Computed values

Crystal	Case	Method	Remark	Result
gaseous [B(OMe)3]2	-	PBE0-D3(BJ)	-	central-atom-to-ligand B-O distance 1.363 Å; partial charge on the central B from IAO population analysis 0.67 e; q(B) of the central atom from Bader analysis 2.38 e; central atom–central atom distance 3.272 Å
cyclo[C(CH2CH3)CHCH(O)CHCHCH](ads) on Mo(111)	-	rev-vdW-DF2	-	sum of net atomic Bader charges over the adsorbate -1.79 e; ΔΦ upon adsorption (1 adsorbate per 1.2 nm²) -0.55 eV; highest harmonic wavenumber of the adsorbate 3037 cm⁻¹
amorphous In-Ga-Zn-O (In:Ga:Zn = 1:2:1)	H atom (neighbours Zn at 1.69 Å (which has 4 O); nearest O at 2.30 and 2.34 Å) with the most spin in its sphere at interstitial H (charge 0; as H on metal; nearest metals Zn at 1.7 Å, Zn at 2.6 Å, Ga at 2.9 Å, Ga at 3.2 Å and Zn at 3.3 Å)	HSE06 on r²SCAN geometries	a learned potential made the glass; the structure isn't a minimum in HSE06; this form is never the stable one in HSE06	isotropic hyperfine coupling a_iso(¹H) 1000 MHz; ¹H A-tensor principal value (smallest by absolute value) 995 MHz; intermediate-magnitude principal value of the ¹H hyperfine tensor 1001 MHz; principal ¹H hyperfine coupling constant of greatest magnitude 1005 MHz
clean (0001) face of Al2O3 in the alpha phase	surface Al atom (bonded to 3 O, and to I of the adsorbate; 0.4 Å above the adsorbate-free surface's top heavy atom; one of 3 alike) beside reacted HfI4 (split into HfI3 (on Al and O) and I (on Al)), surface concentration Γ = 0.73 nm⁻²	r²SCAN+rVV10	other products may be lower	min. Al-O bond distance 1.68 Å; d_max(Al–O) 1.82 Å; Al–I bond length to the adsorbate 2.65 Å
amorphous InGaZnO4 of low density (4.75 g/cm³)	Ga atom (bonded to 4 O at 1.81 to 1.90 Å) (the lower in coupling of 2 such), defect-free, quenched sample 8	LAK on r²SCAN geometries	such values missed their lab check; a learned potential made the glass	nuclear quadrupole coupling constant C_Q of ⁷¹Ga 12.9 MHz
otherwise H-passivated Si(001)-2×1 surface	reaction Cl* + H* → HCl(g) (recombinative desorption) at the two atoms of one dimer (Si-Cl and C-H), slab model with a 2.36 nm² lateral cell	transition-state theory on rev-vdW-DF2//r²SCAN+rVV10	r2SCAN+rVV10 missed its lab check on barriers; a lower path may exist; the products lie above the transition state	log10 of the rate coefficient for crossing the barrier, in s⁻¹, at 400 °C -5.2; log10 of the rate coefficient for crossing the barrier, in s⁻¹, at 600 °C -0.7; log10 of the rate coefficient for crossing the barrier, in s⁻¹, at 800 °C 2.1; log10 of the rate coefficient for crossing the barrier, in s⁻¹, at 1000 °C 4.0
amorphous In-Ga-Zn-O (In:Ga:Zn = 10:1:1)	O atom (bonded to 2 In and 1 Ga; 1.62 Å from the defect) at interstitial H (charge +1; as a hydroxyl; nearest metals Zn at 2.4 Å, In at 2.6 Å, Ga at 2.6 Å, In at 2.7 Å and In at 2.8 Å)	HSE06 on r²SCAN geometries	such values missed their lab check; a learned potential made the glass	NQCC C_Q for ¹⁷O 3.93 MHz
an extra Re atom in amorphous Ti37Al27C36	relaxed from the largest voids, mean over sites	PBEsol on r²SCAN geometries	the same calculation in r2SCAN missed its lab check; a learned potential made the glass; single hops understate the barrier to diffusion	lowest barrier for a single hop 1.35 eV; solution energy at the saddle point of the lowest-barrier hop, relative to bulk Re 1.27 eV